Relaxed structures from a DFT study of these cases:
- the reaction Cr(hfac)* + F* + Hhfac(g) → Cr(hfac)2* + HF(g) at a top Cr atom (originally bonded to 5 F) on CrF3(01-12) at its fivefold site
- the reaction Cr(hfac)2* + F* → Cr vacancy + CrF(hfac)2(g) at a top Cr atom (originally bonded to 5 F) on CrF3(01-12) at its fivefold site
- the reaction Cr* + 3 F* → Cr vacancy + CrF3(g) at a top Cr atom (originally bonded to 5 F) on CrF3(01-12) at its fivefold site
- the reaction Cr* + 3 F* + 2 Hhfac(g) → Cr vacancy + CrF(hfac)2(g) + 2 HF(g) at a top Cr atom (originally bonded to 5 F) on CrF3(01-12) at its fivefold site
- the vacancy left by removing a top Cr atom (originally bonded to 5 F) and 3 F on CrF3(01-12) at its fivefold site
- the etch reaction CrF3(s) + 2 Hhfac(g) → CrF(hfac)2(g) + 2 HF(g) of bulk CrF3 (R-3c)
- a top Cr atom (originally bonded to 5 F) carrying 1 hfac (the surface has 1 F fewer) on CrF3(01-12) at its fivefold site
- a top Cr atom (originally bonded to 5 F) carrying 2 hfac (the surface has 2 F fewer) on CrF3(01-12) at its fivefold site

They can include metastable forms and reference structures, such as a clean host or a free molecule. Learned potentials proposed many of the starting structures, and made any amorphous part.

A slab (C10Cr30F100H2O4), relaxed in r2SCAN+rVV10 with the first 35 atoms held:
146
Lattice="11.023 0 0 0.7029 11.5167 0 0 0 30" pbc="T T F"
F 10.505 0.51 6
F 6.237 2.813 6
F 1.968 5.116 6
F 8.722 7.419 6
F 4.454 9.723 6
F 7.786 0.97 7.193
F 1.768 1.295 7.165
F 3.517 3.273 7.193
F 8.522 3.598 7.165
F 10.272 5.576 7.193
F 4.253 5.902 7.165
F 6.003 7.88 7.193
F 11.008 8.205 7.165
F 1.734 10.183 7.193
F 6.739 10.508 7.166
Cr 0.154 0.328 7.63
Cr 6.909 2.632 7.63
Cr 2.64 4.935 7.63
Cr 9.395 7.238 7.63
Cr 5.126 9.542 7.63
Cr 3.521 1.508 7.804
Cr 10.276 3.811 7.804
Cr 6.007 6.115 7.804
Cr 1.739 8.418 7.804
Cr 8.493 10.721 7.804
F 5.362 1.619 8.185
F 10.344 1.972 8.191
F 1.093 3.922 8.186
F 6.075 4.276 8.191
F 7.848 6.226 8.186
F 1.807 6.579 8.191
F 3.579 8.529 8.186
F 8.561 8.882 8.191
F 10.333 10.832 8.186
F 4.292 11.186 8.191
F 0.88 0.165 9.47
F 3.042 1.965 9.528
F 7.623 2.462 9.462
F 9.791 4.28 9.514
F 3.309 4.799 9.519
F 5.506 6.577 9.513
F 10.101 7.08 9.474
F 1.255 8.877 9.519
F 5.838 9.386 9.477
F 7.992 11.187 9.511
F 9.593 9.398 10.748
F 4.618 0.192 10.797
F 9.561 0.485 10.752
F 0.37 2.492 10.753
F 5.276 2.782 10.78
F 7.098 4.781 10.765
F 1.015 5.115 10.804
F 2.841 7.094 10.827
F 7.764 7.393 10.768
F 3.507 9.707 10.771
Cr 0.379 0.64 11.209
Cr 7.129 2.929 11.201
Cr 9.61 7.551 11.233
Cr 5.349 9.849 11.223
Cr 3.743 1.8 11.321
Cr 10.518 4.099 11.294
Cr 2.848 5.25 11.304
Cr 6.232 6.397 11.299
Cr 1.972 8.71 11.313
Cr 8.732 11.001 11.289
F 7.134 1.105 11.745
F 8.964 3.062 11.692
F 9.612 5.707 11.731
F 2.192 0.805 11.782
F 2.856 3.406 11.79
F 4.686 5.396 11.78
F 11.439 7.711 11.756
F 5.355 8.025 11.76
F 7.171 10.01 11.756
F 1.087 10.338 11.757
F 10.9 1.165 13.004
F 6.544 3.402 12.988
F 11.238 3.941 13.04
F 6.887 6.232 13.042
F 9.095 8.07 13.003
F 2.663 8.589 13.05
F 4.816 10.363 13.021
F 9.42 10.853 13.021
F 4.348 1.656 13.119
F 2.344 5.673 13.138
F 8.791 4.248 13.968
F 10.601 6.245 14.196
F 8.215 1.673 14.271
F 11.339 8.904 14.263
F 2.18 10.971 14.343
F 7.055 11.144 14.327
F 4.543 6.491 14.403
F 6.364 8.575 14.355
F 3.835 3.971 14.452
F 2.105 2.005 14.638
Cr 7.337 3.288 14.64
Cr 0.493 1.003 14.727
Cr 5.486 10.187 14.721
Cr 10.508 4.436 14.786
Cr 9.809 7.879 14.751
Cr 6.407 6.719 14.885
Cr 2.123 9.108 14.872
Cr 8.9 11.333 14.86
Cr 3.997 2.149 14.959
Cr 2.962 5.606 14.957
F 10.58 2.556 15.224
F 8.269 6.903 15.25
F 5.878 2.278 15.285
F 6.529 4.835 15.329
F 2.131 7.26 15.326
F 4.002 9.247 15.346
F 8.947 9.481 15.317
F 10.775 11.502 15.294
F 4.026 0.277 15.381
O 1.191 4.797 15.805
F 9.576 4.637 16.322
F 7.711 0.315 16.495
O 10.593 7.597 16.496
F 1.645 9.594 16.524
F 5.998 7.143 16.572
O 3.844 2.776 16.771
O 3.572 5.608 16.777
C 0.984 4.897 17.11
F 1.261 2.504 17.192
C 11.149 7.256 17.535
F 5.202 0.724 17.748
C 4.714 3.051 17.659
C 4.329 5.469 17.76
C 1.064 3.594 17.942
C 0.695 5.991 17.867
C 4.993 4.306 18.166
F 3.937 7.786 18.172
C 5.43 1.88 18.361
F 6.748 2.101 18.413
F 10.512 9.397 18.353
F 10.957 3.413 18.626
C 4.347 6.664 18.739
C 11.057 8.254 18.719
F 2.066 3.668 18.835
H 0.767 5.828 18.938
H 5.663 4.377 19.011
F 1.243 8.474 19.241
F 5.541 6.847 19.297
F 4.981 1.775 19.624
F 3.473 6.363 19.734
F 10.289 7.702 19.683

A slab (C10Cr30F100H2O4), relaxed in r2SCAN+rVV10 with the first 35 atoms held:
146
Lattice="11.023 0 0 0.7029 11.5167 0 0 0 30" pbc="T T F"
F 10.505 0.51 6
F 6.237 2.813 6
F 1.968 5.116 6
F 8.722 7.419 6
F 4.454 9.723 6
F 7.786 0.97 7.193
F 1.768 1.295 7.165
F 3.517 3.273 7.193
F 8.522 3.598 7.165
F 10.272 5.576 7.193
F 4.253 5.902 7.165
F 6.003 7.88 7.193
F 11.008 8.205 7.165
F 1.734 10.183 7.193
F 6.739 10.508 7.166
Cr 0.154 0.328 7.63
Cr 6.909 2.632 7.63
Cr 2.64 4.935 7.63
Cr 9.395 7.238 7.63
Cr 5.126 9.542 7.63
Cr 3.521 1.508 7.804
Cr 10.276 3.811 7.804
Cr 6.007 6.115 7.804
Cr 1.739 8.418 7.804
Cr 8.493 10.721 7.804
F 5.362 1.619 8.185
F 10.344 1.972 8.191
F 1.093 3.922 8.186
F 6.075 4.276 8.191
F 7.848 6.226 8.186
F 1.807 6.579 8.191
F 3.579 8.529 8.186
F 8.561 8.882 8.191
F 10.333 10.832 8.186
F 4.292 11.186 8.191
F 0.861 0.17 9.477
F 3.036 1.968 9.523
F 7.623 2.464 9.465
F 9.776 4.288 9.505
F 3.315 4.802 9.514
F 5.51 6.575 9.515
F 10.107 7.081 9.476
F 1.257 8.865 9.524
F 5.838 9.381 9.477
F 8 11.186 9.515
F 4.623 0.187 10.782
F 9.556 0.487 10.777
F 0.367 2.493 10.76
F 5.277 2.787 10.763
F 7.099 4.785 10.771
F 1.013 5.112 10.788
F 2.835 7.091 10.845
F 7.764 7.393 10.77
F 9.589 9.398 10.757
F 3.504 9.7 10.772
Cr 0.378 0.64 11.239
Cr 7.123 2.93 11.204
Cr 9.61 7.551 11.22
Cr 5.345 9.848 11.221
Cr 3.748 1.794 11.309
Cr 10.513 4.097 11.275
Cr 2.847 5.242 11.297
Cr 6.228 6.397 11.303
Cr 1.969 8.713 11.327
Cr 8.728 11.006 11.301
F 7.124 1.107 11.747
F 8.96 3.065 11.689
F 9.616 5.716 11.732
F 2.21 0.789 11.767
F 2.863 3.399 11.78
F 4.685 5.394 11.781
F 11.426 7.718 11.774
F 5.351 8.023 11.761
F 7.166 10.01 11.76
F 1.079 10.33 11.764
F 10.934 1.114 13.025
F 6.518 3.405 12.989
F 11.227 3.97 13.015
F 9.059 8.082 13.008
F 4.812 10.363 13.017
F 9.389 10.838 13.045
F 4.401 1.658 13.09
F 2.342 5.646 13.132
F 6.88 6.245 13.054
F 2.636 8.615 13.072
F 8.735 4.284 13.923
F 10.573 6.293 14.25
F 8.168 1.689 14.262
F 11.298 8.892 14.333
F 2.127 2.067 14.419
F 4.522 6.499 14.398
F 6.354 8.583 14.354
F 7.049 11.134 14.384
F 3.894 3.982 14.454
F 2.174 10.971 14.451
Cr 7.305 3.306 14.646
Cr 10.455 4.442 14.728
Cr 9.738 7.919 14.714
Cr 5.459 10.188 14.726
Cr 0.54 1.067 14.822
Cr 3.973 2.144 14.908
Cr 2.956 5.578 14.947
Cr 6.373 6.732 14.892
Cr 2.102 9.102 14.923
Cr 8.911 11.369 14.885
F 10.506 2.599 15.153
F 10.062 0.035 15.307
F 3.976 0.279 15.336
F 5.848 2.303 15.321
F 8.247 6.95 15.297
F 2.096 7.215 15.283
F 6.51 4.856 15.352
F 3.988 9.236 15.37
F 8.971 9.497 15.389
O 1.211 4.607 15.71
F 9.491 4.631 16.257
F 7.732 0.359 16.519
F 5.95 7.178 16.563
F 1.577 9.469 16.579
O 1.132 1.253 16.683
O 3.708 2.705 16.748
O 3.552 5.63 16.778
F 10.984 6.755 16.816
C 0.886 4.526 16.989
C 1.2 2.038 17.635
F 5.158 0.661 17.666
C 4.559 2.969 17.664
C 0.435 5.843 17.694
C 0.91 3.432 17.803
C 4.228 5.415 17.802
C 4.791 4.203 18.231
C 5.354 1.809 18.303
F 6.66 2.099 18.304
F 1.455 6.417 18.334
F 3.94 7.736 18.294
F 10.504 5.607 18.59
F 2.362 0.288 18.735
H 0.695 3.667 18.839
C 4.384 6.598 18.793
C 1.56 1.315 18.964
H 5.431 4.242 19.102
F 5.651 6.737 19.188
F 0.428 0.876 19.528
F 4.976 1.646 19.582
F 2.162 2.144 19.83
F 3.658 6.304 19.897

A slab (C10Cr30F100H2O4), relaxed in r2SCAN+rVV10 with the first 35 atoms held:
146
Lattice="11.023 0 0 0.7029 11.5167 0 0 0 30" pbc="T T F"
F 10.505 0.51 6
F 6.237 2.813 6
F 1.968 5.116 6
F 8.722 7.419 6
F 4.454 9.723 6
F 7.786 0.97 7.193
F 1.768 1.295 7.165
F 3.517 3.273 7.193
F 8.522 3.598 7.165
F 10.272 5.576 7.193
F 4.253 5.902 7.165
F 6.003 7.88 7.193
F 11.008 8.205 7.165
F 1.734 10.183 7.193
F 6.739 10.508 7.166
Cr 0.154 0.328 7.63
Cr 6.909 2.632 7.63
Cr 2.64 4.935 7.63
Cr 9.395 7.238 7.63
Cr 5.126 9.542 7.63
Cr 3.521 1.508 7.804
Cr 10.276 3.811 7.804
Cr 6.007 6.115 7.804
Cr 1.739 8.418 7.804
Cr 8.493 10.721 7.804
F 5.362 1.619 8.185
F 10.344 1.972 8.191
F 1.093 3.922 8.186
F 6.075 4.276 8.191
F 7.848 6.226 8.186
F 1.807 6.579 8.191
F 3.579 8.529 8.186
F 8.561 8.882 8.191
F 10.333 10.832 8.186
F 4.292 11.186 8.191
F 0.877 0.168 9.472
F 3.036 1.968 9.525
F 7.631 2.461 9.461
F 9.797 4.277 9.52
F 3.313 4.796 9.518
F 5.493 6.58 9.509
F 10.099 7.079 9.479
F 1.251 8.877 9.517
F 5.82 9.389 9.479
F 8.002 11.188 9.512
F 7.099 4.783 10.745
F 4.618 0.195 10.792
F 9.56 0.489 10.762
F 0.367 2.494 10.764
F 5.278 2.784 10.773
F 1.016 5.112 10.812
F 2.839 7.087 10.821
F 7.767 7.389 10.764
F 9.601 9.394 10.757
F 3.499 9.706 10.775
Cr 0.378 0.637 11.213
Cr 7.129 2.928 11.194
Cr 9.615 7.551 11.238
Cr 3.744 1.793 11.312
Cr 10.518 4.099 11.305
Cr 2.851 5.247 11.297
Cr 6.231 6.398 11.264
Cr 1.973 8.709 11.311
Cr 5.342 9.855 11.259
Cr 8.731 10.996 11.299
F 7.134 1.11 11.739
F 8.956 3.08 11.712
F 9.614 5.708 11.746
F 7.184 9.995 11.742
F 2.19 0.81 11.783
F 2.861 3.407 11.787
F 4.696 5.396 11.772
F 11.439 7.706 11.757
F 5.358 8 11.751
F 1.088 10.336 11.76
F 10.897 1.171 13.006
F 6.553 3.438 12.983
F 6.948 6.194 13.025
F 9.097 8.054 13.02
F 2.659 8.555 13.041
F 4.856 10.337 13.016
F 9.424 10.841 13.028
F 4.363 1.666 13.103
F 11.23 3.95 13.058
F 2.352 5.672 13.142
F 8.808 4.246 14.052
F 8.225 1.686 14.193
F 10.596 6.253 14.247
F 6.384 8.484 14.242
F 4.605 6.459 14.348
F 11.356 8.877 14.276
F 2.167 10.953 14.333
F 7.088 11.181 14.267
F 3.838 3.939 14.451
F 2.093 1.999 14.629
Cr 7.335 3.252 14.63
Cr 0.488 0.983 14.726
Cr 6.452 6.701 14.747
Cr 10.547 4.44 14.827
Cr 9.815 7.909 14.771
Cr 5.582 10.15 14.849
Cr 3.981 2.092 14.927
Cr 3.002 5.587 14.935
Cr 2.167 9.094 14.865
Cr 8.876 11.363 14.861
F 5.86 2.283 15.266
F 10.61 2.557 15.258
F 6.556 4.862 15.328
F 8.236 6.931 15.299
F 4.007 9.17 15.309
F 8.965 9.509 15.331
F 10.77 11.501 15.298
F 4 0.272 15.353
F 2.216 7.238 15.361
O 1.258 4.829 15.812
F 9.69 4.693 16.398
F 7.743 0.523 16.456
O 10.597 7.66 16.522
F 1.684 9.563 16.527
F 6.266 9.885 16.468
O 3.775 5.413 16.706
F 5.86 7.214 16.656
O 3.838 2.573 16.815
C 1.092 4.997 17.117
F 1.265 2.61 17.284
C 4.764 5.243 17.467
C 11.25 7.367 17.518
C 4.667 2.811 17.724
C 0.853 6.125 17.84
C 5.478 6.548 17.851
C 1.175 3.73 17.999
C 5.202 4.066 18.047
F 4.835 0.47 18.064
F 10.643 9.515 18.347
F 6.588 6.387 18.54
F 4.676 7.388 18.461
C 5.09 1.632 18.627
C 11.186 8.37 18.699
F 11.117 3.633 18.775
F 2.243 3.796 18.82
H 5.979 4.113 18.795
F 6.388 1.707 18.937
H 0.975 5.993 18.911
F 1.377 8.575 19.216
F 10.42 7.816 19.67
F 4.386 1.721 19.777

A slab (C10Cr30F100H2O4), relaxed in r2SCAN+rVV10 with the first 35 atoms held:
146
Lattice="11.023 0 0 0.7029 11.5167 0 0 0 30" pbc="T T F"
F 10.505 0.51 6
F 6.237 2.813 6
F 1.968 5.116 6
F 8.722 7.419 6
F 4.454 9.723 6
F 7.786 0.97 7.193
F 1.768 1.295 7.165
F 3.517 3.273 7.193
F 8.522 3.598 7.165
F 10.272 5.576 7.193
F 4.253 5.902 7.165
F 6.003 7.88 7.193
F 11.008 8.205 7.165
F 1.734 10.183 7.193
F 6.739 10.508 7.166
Cr 0.154 0.328 7.63
Cr 6.909 2.632 7.63
Cr 2.64 4.935 7.63
Cr 9.395 7.238 7.63
Cr 5.126 9.542 7.63
Cr 3.521 1.508 7.804
Cr 10.276 3.811 7.804
Cr 6.007 6.115 7.804
Cr 1.739 8.418 7.804
Cr 8.493 10.721 7.804
F 5.362 1.619 8.185
F 10.344 1.972 8.191
F 1.093 3.922 8.186
F 6.075 4.276 8.191
F 7.848 6.226 8.186
F 1.807 6.579 8.191
F 3.579 8.529 8.186
F 8.561 8.882 8.191
F 10.333 10.832 8.186
F 4.292 11.186 8.191
F 0.871 0.167 9.469
F 3.046 1.966 9.529
F 7.597 2.477 9.477
F 9.786 4.283 9.51
F 3.316 4.797 9.513
F 5.507 6.569 9.516
F 10.113 7.083 9.468
F 1.255 8.869 9.522
F 5.834 9.385 9.48
F 7.998 11.186 9.513
F 4.629 0.194 10.787
F 9.564 0.479 10.769
F 0.383 2.495 10.773
F 5.272 2.8 10.785
F 7.099 4.787 10.811
F 1.009 5.106 10.789
F 2.829 7.087 10.831
F 7.758 7.392 10.762
F 9.589 9.398 10.754
F 3.499 9.702 10.778
Cr 0.387 0.634 11.227
Cr 7.116 2.928 11.24
Cr 9.605 7.553 11.206
Cr 5.343 9.856 11.225
Cr 3.753 1.798 11.323
Cr 10.511 4.092 11.278
Cr 2.843 5.24 11.293
Cr 6.219 6.402 11.306
Cr 1.966 8.706 11.322
Cr 8.729 11.008 11.298
F 8.98 3.025 11.654
F 9.622 5.719 11.705
F 2.215 0.783 11.766
F 7.122 1.096 11.753
F 2.857 3.401 11.79
F 4.673 5.404 11.79
F 11.419 7.715 11.768
F 5.34 8.03 11.757
F 7.166 10.011 11.761
F 1.081 10.325 11.761
F 10.956 1.112 13.01
F 6.529 3.346 13.033
F 9.036 8.071 12.992
F 4.81 10.379 13.023
F 9.386 10.853 13.042
F 4.41 1.659 13.105
F 11.217 4.012 13.057
F 2.309 5.653 13.116
F 6.843 6.286 13.065
F 2.627 8.583 13.069
F 8.726 4.345 13.712
F 8.22 1.729 14.3
F 10.463 6.233 14.31
F 11.27 8.853 14.321
F 2.176 2.037 14.447
F 4.439 6.532 14.419
F 6.332 8.611 14.364
F 2.2 10.928 14.405
F 7.047 11.162 14.412
F 3.864 3.998 14.453
Cr 7.417 3.399 14.705
Cr 10.324 4.358 14.706
Cr 9.686 7.916 14.704
Cr 5.449 10.217 14.737
Cr 0.584 1.019 14.79
Cr 4.037 2.172 14.93
Cr 2.889 5.571 14.934
Cr 6.304 6.76 14.895
Cr 2.081 9.072 14.909
Cr 8.923 11.399 14.885
F 10.556 2.544 15.114
F 10.094 0.002 15.27
F 6.438 4.906 15.295
F 8.188 6.96 15.308
F 1.989 7.186 15.285
F 4.009 0.309 15.385
F 5.907 2.375 15.368
F 3.968 9.246 15.36
F 8.956 9.507 15.364
O 1.078 4.566 15.713
F 8.862 4.047 16.016
F 7.79 0.328 16.545
F 5.879 7.182 16.578
F 1.546 9.466 16.558
O 1.176 1.161 16.658
O 3.746 2.731 16.776
O 3.438 5.586 16.77
F 10.388 6.342 16.878
C 0.779 4.43 16.994
C 1.237 1.948 17.601
F 5.273 0.753 17.7
C 4.613 3.042 17.663
C 11.29 5.721 17.69
C 0.839 3.323 17.782
C 4.15 5.453 17.783
F 1.233 6.592 17.934
F 6.785 2.256 18.152
C 4.802 4.292 18.215
F 3.769 7.777 18.183
C 5.494 1.929 18.273
F 2.462 0.221 18.679
C 4.194 6.663 18.747
H 0.607 3.523 18.821
F 10.659 5.46 18.833
C 1.719 1.284 18.921
H 5.464 4.376 19.065
F 5.411 6.848 19.259
F 0.64 0.924 19.629
F 5.233 1.807 19.588
F 2.429 2.15 19.662
F 3.366 6.371 19.781

A molecule (C10CrF13H2O4, net moment 3 μB), relaxed in r2SCAN+rVV10:
30
C10CrF13H2O4
Cr 0.005 0.014 -0.077
F 0.114 0.327 -1.804
O 0.331 -1.899 -0.17
C -0.51 -2.786 -0.489
C 0.116 -4.177 -0.658
F 1.055 -4.146 -1.606
F -0.791 -5.101 -0.998
F 0.688 -4.559 0.49
C -1.882 -2.624 -0.652
C -2.482 -1.403 -0.361
C -4.012 -1.284 -0.387
F -4.602 -2.425 -0.762
F -4.461 -0.964 0.833
F -4.383 -0.324 -1.237
O -1.906 -0.33 -0.025
H -2.492 -3.468 -0.929
O 1.888 0.277 0.322
C 2.477 1.388 0.446
C 4.001 1.252 0.563
F 4.492 0.634 -0.513
F 4.606 2.441 0.676
F 4.308 0.525 1.644
C 1.889 2.646 0.522
C 0.505 2.771 0.569
C -0.126 4.148 0.819
F 0.795 5.114 0.918
F -0.829 4.124 1.957
F -0.954 4.461 -0.18
O -0.349 1.846 0.462
H 2.509 3.521 0.626

A molecule (C10CrF13H2O4, net moment 3 μB), relaxed in r2SCAN+rVV10:
30
C10CrF13H2O4
Cr -0.269 1.212 -0.97
F -1.174 2.112 -2.198
O 1.143 0.653 0.291
C 1.107 0.75 1.551
C 2.268 0.026 2.244
F 3.435 0.536 1.838
F 2.245 -1.274 1.921
F 2.209 0.125 3.576
C 0.168 1.434 2.314
C -0.839 2.174 1.697
C -1.782 3.028 2.557
F -1.646 4.318 2.232
F -1.528 2.899 3.866
F -3.049 2.67 2.341
O -1.081 2.262 0.462
H 0.254 1.442 3.387
O 0.767 0.309 -2.347
C 0.744 -0.928 -2.569
C 1.752 -1.377 -3.636
F 2.994 -1.085 -3.235
F 1.519 -0.738 -4.784
F 1.687 -2.694 -3.868
C -0.082 -1.876 -1.958
C -1.021 -1.506 -1.012
C -1.929 -2.566 -0.379
F -1.73 -2.595 0.945
F -1.689 -3.789 -0.863
F -3.211 -2.27 -0.604
O -1.258 -0.342 -0.554
H -0.002 -2.911 -2.244
